* the reaction Co(CO)3(NO)* → Co(CO)3* + NO* on Co/Si-terminated CoSi(100) precovered with 4.3 I per nm², 1.17 nm² cell: rev-vdW-DF2 length of the breaking Co-N bond in the transition state 2.50 Å, TS imaginary mode frequency with a frozen slab (absolute value) 94 cm^-1, net Bader charge on the adsorbate in the activated complex -0.43 e, zero-point energy contribution to the forward activation barrier 0.00 eV
* cleavage of iodine from surface-bound AlI3, with AlI2 and I both staying adsorbed, on NiAl(100) terminated by aluminum: harmonic transition-state theory on RPBE//rev-vdW-DF2 (remark: an adsorbate has partly split; it probably has a faster way to split) log10 kb (s⁻¹ per site, unit coverages) at 300 °C 9.4
* monoclinic HfO2 (space group P21/c), complex of Hf-site Sn and N in an interstitial position, charge 0, spin 1/2, about C1 symmetry, nucleus: Sn with 5 O at 2.02 to 2.14 Å and 1 N at 2.09 Å, part of the defect, 2.09 Å from the atom with the most spin: r²SCAN on HSE06 geometries site spin magnetisation (Voronoi-cell integration) -0.003 electrons
* orthorhombic YF3 (space group Pnma), Br on F's site, on the 4c site with 3 Y + 8 F neighbours at a mean 2.63 Å: DD-RSH-CAM nearest-neighbour distance dNN of Br (neighbour: Y), charge 0 2.61 Å, Br displacement from the ideal lattice site, charge state 0 0.17 Å, nearest-neighbour distance dNN of Br (neighbour: Y), charge -2 2.67 Å, Br displacement from the ideal lattice site, charge state -2 0.29 Å, nearest-neighbour distance dNN of Br (neighbour: Y), charge -3 2.66 Å, Br displacement from the ideal lattice site, charge state -3 0.30 Å
* HfSiO4 (space group I41/amd), Ti on Hf's site next to a vacancy of Si, charge -1, spin 1/2, about C2v symmetry, nucleus: Hf with 8 O at 2.10 to 2.26 Å, 4.78 Å from the atom with the most spin, mean of 2 alike: DD-PBE0 on HSE06 geometries site spin magnetisation (Voronoi-cell integration) -0.001 electrons
* a single Ta adatom on W(211): transition-state theory on r²SCAN+rVV10 with PBEsol's prefactor (remark: this method missed its lab check on barriers; the program warned about an electronic state; the slab's magnetism may be an artefact; the prefactor is assumed, and may be tenfold off) rate per path of the adatom exchange mechanism with a surface-layer atom at 25 °C 1.3e-23 s⁻¹, rate per path of the adatom exchange mechanism with a surface-layer atom at 100 °C 1.6e-16 s⁻¹, rate per path of the adatom exchange mechanism with a surface-layer atom at 250 °C 1.8e-08 s⁻¹, rate per path of the adatom exchange mechanism with a surface-layer atom at 400 °C 0.00052 s⁻¹
* a free-standing (100) film of 7 cation layers cut from rock salt (Fm-3m) MgO, 3×3 cell, bare, doped with 1 Zn for Mg per 79 Å² cell, dopants in the second cation layer: PBEsol on r²SCAN+rVV10 geometries (remark: not checked against measurements) solution energy (taking up wurtzite ZnO and giving off rock-salt MgO) 0.146 eV per Zn, doping-induced change in the vacuum level difference (dopant-side surface minus opposite surface) 0.01 eV
* vitreous SnO2, reaction Sn-O + HCl → Sn-Cl + H-O of one molecule with one Sn-O bond, bond selected as typical, Sn–O distance 2.05 Å, first shell of 6 O for the attacked Sn and 3 Sn for the leaving O, Sn–O–Sn angles involving the bond 102°, 130°: PBE0-D3(BJ) on r²SCAN+rVV10 geometries (remark: the same calculation in r2SCAN+rVV10 missed its lab check on reaction energies; a learned potential made the glass; other bonds change too; the search is unsure in glasses with a metal; the molecule falls apart with no barrier; includes a lasting rearrangement of the glass) ΔEr with respect to the isolated gas molecule and the empty glass host (exothermic if < 0) 1.70 eV
* 4-atom Re cluster on the bare RuAl(110) surface, most stable 3D or vertical isomer: DFT-PBEsol shortest Re-Re distance in the cluster 2.37 Å, nearest-neighbor distance to a surface Ru atom 2.40 Å, qB(cluster) -0.82 e, cluster net spin magnetic moment from Hirshfeld analysis 0.0 Bohr magnetons, metal–support adhesion energy of the whole cluster, with the free cluster held in its adsorbed shape (positive if bound) 13.80 eV
* interstitial H near the interface of HfO2 on Ge(001), 0.2 Å into the Ge from interface 1, the upper (001) face of Ge against HfO2, bonded to 1 O at charge +1, bonded to 1 O at charge -1: DFT-HSE06 (remark: one site in one model; one charge is only metastable; its rebonding leaves an atom further out short of a bond; the H stays a proton, with its electrons on the stack's own atoms; this method missed its lab check) (0/-1) charge transition level above the Ge VBM -0.92 eV, (0/-1) charge transition level below the CBM of Ge 1.59 eV, 0/-1 trap level above the valence band edge of amorphous HfO2 0.97 eV, (0/-1) charge transition level below the CBM of amorphous HfO2 4.59 eV
* a-InGaZnO4 (low density, 5.53 g/cc), O atom (neighbours Ga at 1.83 Å (which has 4 O), Ga at 1.89 Å (4 O), In at 2.20 Å (6 O)), no defects, quench #5, broadening = 1 eV, energy calibrated to expt. ZnO peak: LAK with a full core hole on r²SCAN geometries (remark: such values missed their lab check; a learned potential made the glass) O K-edge absorption threshold (taken at a cross-section of 0.25 Mb) 532.45 eV, center of mass of the O K-edge XAS spectrum between 528 and 548 eV 538.36 eV, oxygen K-shell absorption peak energy Ep (only peak) 534.2 eV
* Si (space group Fd-3m), Co on Si's site at the 30° Shockley partial, Burgers vector 1/6⟨112⟩, line along ⟨110⟩, glide plane (111), core structure: glide set, with its core atoms paired along the line, one defect per 15.4 Å of line: DFT-r2SCAN shortest interatomic distance from Co in the bulk crystal (charge state -1) 2.25 Å, Löwdin charge of Co in the bulk, charge state -1 0.56 e, m_Hirshfeld(Co) in the bulk, q = -1 1.36 Bohr magnetons
* hydroxyl-terminated hexagonal La2O3(0001) with a surface OH density of 10.0 nm⁻², C atom (in C6H17N2OZr; bonded to 2 H, N and C; one of 2 alike) of the adsorbed product of the step O-Zr(NEtMe)3* + H2O → O-Zr(NEtMe)2(OH)* + HNEtMe (earlier: Zr(NEtMe)4 binds at O-H and loses NEtMe as HNEtMe), 0.83 nm⁻² coverage: HSE06 ΔSCF on r²SCAN+rVV10 geometries (remark: its lab check passed, but had no case like this; one of several forms of this termination; the surface is metastable, as it has a lower form; the product may have lower forms; a little less sure, as it converged slowly) BE(C 1s) relative to E_vac of the surface prior to adsorption (single-line experimental calibration) 289.52 eV
* interstitial O near the interface of HfO2/SiO2 on Si(110), 1.6 Å into the amorphous HfO2 from interface 3, the second interface of SiO2 with HfO2, bonded to 2 Hf + 1 O at charge 0, bonded to 3 Hf at charge -2: DFT-r2SCAN (remark: one site in one model; one charge is only metastable; the defect moves or rebonds away from this site; its depth differs with its charge; the same calculation in HSE06 missed its lab check) (-1/-2) charge transition level above the Si VBM -1.30 eV
* a 5-atom In cluster on monolayer 1T-PtSe2, lowest heaped or upright form: r²SCAN+rVV10 shortest In-In distance in the cluster 2.93 Å, nearest-neighbor distance to a surface Se atom 2.83 Å, qB(cluster) 1.38 e, cluster net spin magnetic moment from Hirshfeld analysis 0.3 Bohr magnetons, metal–support adhesion energy of the whole cluster, with the free cluster held in its adsorbed shape (positive if bound) 3.44 eV
* interstitial H in amorphous In-Sn-Zn-O with an In:Sn:Zn atomic ratio of 1:1:1, H attached to Zn (1.62 Å) and a second Zn (1.83 Å), 2.54 Å from the closest O, charge state q = -1: DFT-r2SCAN (remark: a learned potential made the glass; this method's wavenumbers just missed their lab check) highest hydrogen mode frequency, harmonic 1661 cm^-1, Bader charge of the hydrogen atom -0.44 e
* Ti2N (space group P42/mnm), Re dissolved, element-rich limits at μi = μi(pure element) or where a vacancy formation energy reaches zero, other compounds neglected: PBEsol on r²SCAN geometries (remark: the same calculation in r2SCAN missed its lab check) Ti-rich equilibrium activation enthalpy of diffusion via V_Ti, with its most stable site as the zero of energy 7.41 eV, equilibrium activation energy for diffusion by the Ti vacancy mechanism, relative to its most stable site (N-rich limit) 5.20 eV
* Mg-doped layered hexagonal ZnS (4.17% of cation sites, layers held flat), σ = 0, single SQS configuration, Zn46Mg2S48: DFT-PBEsol (remark: not checked against measurements) total energy relative to the wurtzite structure 327.1 meV per formula unit
* (0001) surface of fluorinated α-Al2O3, 10.2 F atoms/nm², reaction Al* + 3 F* + 2 N2H4(g) → Al vacancy + AlF3(N2H4)2(g) at a top Al atom (originally bonded to 3 F and 3 O), restructured surface, 1.37 nm² supercell: HSE06-D3(BJ)//r²SCAN+rVV10 (remark: not checked against measurements; the surface has many rebuilt forms, and lower ones may exist) overall ΔE per removed atom 1.75 eV
* SiH3N(CH3)2 + (CH3)3CNH2 → SiH3NHC(CH3)3 + HN(CH3)2 (gas-phase protonolysis): r²SCAN-D4//ωB97X-D3(BJ) (remark: the same calculation in ωB97M-V missed its lab check on activation energies) Δ‡H at 298 K (singlet PES, referenced to separated reactants) 89.4 kJ mol⁻¹
* GaP (space group F-43m), In_Ga at the Ga core of the 90° Shockley partial dislocation, Burgers vector 1/6⟨112⟩, line along ⟨110⟩, glide plane (111), core structure: glide set, with the double-period reconstruction, one defect per 15.4 Å of line: HSE06 on r²SCAN geometries (remark: not checked against measurements) most stable charge state at the dislocation core with the Fermi level at mid-gap 0.00 e, thermodynamically stable defect charge state in bulk, midgap Fermi level 0.00 e
* ZB InP, In-site Be, Td configuration in charge state -1: PBEsol at r²SCAN's lattice average Be–P bond length (4 bonds of the defect Be, 64-site supercell, single k-point) 2.264 Å
* ZnO (space group P63mc), wurtzite structure, in compression along [2-1-10], other stresses relaxed: DFT-r2SCAN (remark: on a k-mesh that may miss the band edges) calculated energy gap Eg when compressively strained by 10% 1.00 eV, calculated energy gap Eg when compressively strained by 12% 0.93 eV
* SiH3CH3(a) → CH3(a) + SiH3(a) on Si-terminated NbSi2(10-12) with 7.8 adsorbed CH3O per nm², slab area 1.53 × 10⁻¹⁴ cm² per cell: rev-vdW-DF2 (remark: this method missed its lab check on clean surfaces' barriers; the surface itself rearranges; the layer rearranges into a higher form than its reference, and a lower one may exist; only an estimate, as no saddle converged) reverse reaction barrier with respect to separately adsorbed products 1.46 eV, apparent activation energy relative to the gas-phase reactant 2.04 eV
* clean (10-10)-oriented GaN surface, Al atom (in C2H5Al; bonded to C, and to 2 N and Ga of the surface) of reacted AlEt3 (split into C2H5Al (on Ga and N) and 2 × C2H5 (on Ga)), 1.01 nm⁻² coverage: r²SCAN+rVV10 (remark: other products may be lower) d(Al–C) 1.95 Å, distance from adsorbate Al to the bonded surface N atom 1.88 Å, distance from adsorbate Al to the bonded surface Ga atom 2.45 Å, Δz above the uppermost heavy atom of the adsorbate-free surface 1.3 Å
* the aqueous reaction Si(CH3)2(OSiH3)(CH2CH3) + H2O → Si(OH)(CH3)2(CH2CH3) + SiH3(OH), undissociated molecules at 1 mol/L in pure water, no explicit solvent: PBE0-D3(BJ)/SMD//B3LYP-D4 (remark: checked against only a few measurements) reaction free energy at 25 °C 9.1 kJ mol⁻¹
* β-Si3N4(0001) with NH2 and NH coverages of 6.0 and 6.0 nm⁻², band of the Si-N stretch of NH2 bonded to Hf and Si (4 modes per cell) at the reacting site after the step N-HfCl3* + NH3 → N-HfCl2(NH2)* + HCl (earlier: HfCl4 binds at N-H and loses Cl as HCl), computational cell 1.5 nm² in area: r²SCAN+rVV10 (remark: the product may have lower forms) d_avg of the bonds involved in the stretching mode 1.759 Å, axial component of the bond's Cartesian interatomic force constant 16.5 eV/Å²
* reaction HfCp2Cl2* + SiCl3* → HfCp2Cl* + SiCl4* on Si-terminated HfSi(210) (axes b < c < a): RPBE//rev-vdW-DF2 (remark: this method puts whole depositions too far uphill) reaction energy at infinite separation of the adsorbed species 2.22 eV
* B1 MgO, Mg-site Pb, spin magnetic moments of 1 and 0 μB in charge states +1 and 0, respectively: HISS (remark: such barriers missed their lab check, and real ones can be far lower) electron capture barrier Eb (classical, CCD, initial charge state q = +1) 1.31 eV, ΔEb for e⁻ capture (Marcus), initial charge state +1 1.47 eV, classical hole trapping barrier from configuration-coordinate potential energy curves, defect charge 0 before capture 1.46 eV, nonradiative hole capture barrier in the Marcus approximation, charge state 0 before capture 1.11 eV
* 2H-AlN, complex of Al-site Ca and Al-site Ti, charge +1, spin 1/2, about C1 symmetry, nucleus: Al with 4 N at 1.86 to 1.94 Å, 1.94 Å from the atom with the most spin: DFT-HSE06 ²⁷Al quadrupolar coupling constant 9.63 MHz, nuclear quadrupole coupling asymmetry η 0.29, site spin magnetisation (Voronoi-cell integration) -0.001 electrons, site-projected net spin of s character (PAW sphere) -0.002 electrons, atomic p spin population ρp (PAW sphere) -0.005 electrons, atomic d spin population ρd (PAW sphere) 0.003 electrons
* monoanion [Ge(C2H4O2)(OH)3]⁻ in water solution, trigonal bipyramidal, singlet, ligand bound by 2 alcohol O; ligand, in any protonation state: ethylene glycol: ωB97M-V/SMD//B3LYP-D4 with no outer waters IAO charge on Ge 1.67 e, intrinsic atomic orbital charge on the ethylene glycol ligand -1.09 e, mean IAO charge of the hydroxo ligands -0.53 e, most positive IAO partial charge among the hydrogen atoms 0.395 e
* splitting of chemisorbed HCl into chlorine and hydrogen adatoms on Ru(0001) pre-covered by chlorine at 6.9 atoms/nm², slab area 1.02 × 10⁻¹⁴ cm² per cell: harmonic transition-state theory on optB88-vdW//rev-vdW-DF2 (remark: the same calculation in rev-vdW-DF2 missed its lab check on clean surfaces' barriers; an adsorbed state may be short-lived; the saddle is mainly another motion than the bond's breaking) log₁₀ of the forward rate constant kf (s⁻¹) at 200 °C 9.7, log₁₀ of the forward rate constant kf (s⁻¹) at 300 °C 10.2, log₁₀ of the forward rate constant kf (s⁻¹) at 400 °C 10.6